Computed values

We ran PBEsol on perovskite CaTiO3 with 4 Pb for Ca in 8 formula units (one quasi-random cell, stress-free, space group P42mc, pseudocubic axes a ≤ b ≤ c) (remark: not checked against measurements; functionals give different forms of the perovskite cell) and found that its unit cell parameter a is 3.798 Å, its b lattice parameter is 3.798 Å, its lattice constant c is 4.228 Å and its unit-cell volume per formula unit (V/Z) is 60.99 Å^3. We ran r²SCAN on gallium and lanthanum co-doped zinc blende AlN, 16.7 at.% Ga and 16.7 at.% La on the cation sublattice (relaxed lattice parameters and positions (zero stress), one Al32Ga8La8N48 SQS, no configurational averaging) (remark: not checked against measurements) and found that its a lattice parameter is 4.582 Å. We ran r²SCAN on polar orthorhombic (Pca21) Hf0.5Zr0.5O2 with Y on 9.38% of the cation sites and V on 9.38% of the cation sites (relaxed lattice parameters and positions (zero stress), one Hf13Zr13Y3V3O64 SQS, no configurational averaging) (remark: not checked against measurements; the polar phase is strongly distorted) and found that its a lattice parameter is 5.355 Å, its unit-cell parameter b is 5.053 Å and its c is 5.099 Å. We ran RPBE on moly disilicide (MoSi2) (P6222, #180) (C40 type) (remark: treated as a metal, though r2SCAN gives it a small gap) and found that its unit-cell parameter a is 4.630 Å and its lattice constant c is 6.634 Å. We ran PBEsol on layered hexagonal GaN co-doped with 4.17 cat% Li and 8.33 cat% Ti, held flat (relaxed lattice parameters and positions (zero stress), one Ga42Ti4Li2N48 SQS, no configurational averaging) (remark: not checked against measurements) and found that its a lattice parameter is 3.326 Å and its c is 4.644 Å. When NaCl-type MgO with 4 Sc on Mg sites and 2 vacant Mg sites in 16 formula units (stress-free C2/m structure, most stable ordering found, pseudocubic frame with a ≤ b ≤ c) is calculated with LDA (remark: not checked against measurements), the unit cell parameter a is 4.222 Å, the b lattice parameter is 4.222 Å, the lattice constant c is 4.225 Å, the unit-cell volume per formula unit (V/Z) is 18.82 Å^3 and the maximum deviation of the cell angles from 90° is 0.4 deg. We ran r2SCAN+rVV10 on In-doped layered hexagonal GaN (8.33% of cation sites, layers held flat) (film constrained in plane to the (0001) net of the wurtzite phase, equibiaxial strain +2%, alloy modeled by one Ga44In4N48 SQS) (remark: not checked against measurements) and found that its a lattice parameter is 3.271 Å and its c is 4.904 Å. When Sc-doped layered hexagonal ZnO with charge-compensating cation vacancies (Sc on 8.33%, vacancies on 4.17% of cation sites), layers held flat (relaxed lattice parameters and positions (zero stress), one Zn42Sc4O48 SQS, no configurational averaging) is calculated with r2SCAN+rVV10, the a lattice parameter is 3.426 Å and the c is 4.460 Å.